Calculated properties

Within DFT (r2SCAN), AlAu2GaSr [I-4m2] (at the lattice parameters of SrPt2GaAl) is found to have an average nearest-neighbor distance ⟨dNN⟩ of 2.696 Å and an average of the 5 shortest interatomic distances from the Au site of 2.584 Å. GaNi5Se2 [I4/mmm] (biaxial ε∥ = -2%, (001) plane) was studied in r2SCAN+rVV10, where its mean atomic volume equals 14.1 Å3/atom.